Computed values

Task: estimate the RPBE result for Nb diffusion along the Σ3 (112)[1-10] symmetric tilt grain boundary in bcc Mo (remark: the same calculation in r2SCAN missed its lab check).
Answer: migration energy of the substitutional niobium–molybdenum vacancy complex along [1$\bar{1}$0] 1.36 eV and migration energy of the substitutional niobium–molybdenum vacancy complex along [11$\bar{1}$] 1.24 eV